Computed values

r²SCAN+U gives WRb<sub>3</sub>F<sub>8</sub> (Cmc2<sub>1</sub>, orthorhombic) a magnetisation of 0.056 T.
DFT-r2SCAN gives OsAmRa<sub>2</sub>O<sub>6</sub> (Fm-3m, cubic) a magnetisation of 0.22 T and a spin polarisation at Fermi level of 100 %.
r²SCAN+U predicts that FeMn<sub>7</sub>Ca<sub>3</sub>Sr<sub>5</sub>O<sub>24</sub> (Cm, monoclinic) has a magnetisation of 0.19 T and a spin polarisation at Fermi level of 52 %.
DFT-r2SCAN gives RhLiCsF<sub>6</sub> (P312, trigonal) a magnetisation of 0.074 T.
DFT-r2SCAN predicts that IrNi<sub>4</sub>Mn (Cmmm, orthorhombic) has a magnetisation of 1.11 T and a spin polarisation at Fermi level of -24 %.
r²SCAN+rVV10 predicts that Pa3TeBr7 (P3m1) has a magnetisation of 0.19 T.
r²SCAN+U gives Cu<sub>3</sub>Ag<sub>4</sub>BaF<sub>12</sub> (Im-3, cubic) a magnetisation of 0.12 T.
r²SCAN+U predicts that Fe2P5O15 (Pc) has a magnetisation of 0.043 T.
r²SCAN+U predicts that K2VF5·H2O (C2/c) has a magnetisation of 0.16 T.
DFT-r2SCAN predicts that Mn2TaAl (Fm-3m) has a magnetisation of 0.92 T and a spin polarisation at Fermi level of 9 %.
DFT-r2SCAN predicts that Sc5Sn2Bi (I4/mcm) has a magnetisation of 0.14 T and a spin polarisation at Fermi level of 65 %.
r²SCAN+rVV10 predicts that Tl2CeP2S7 (P21/c) has a magnetisation of 0.039 T.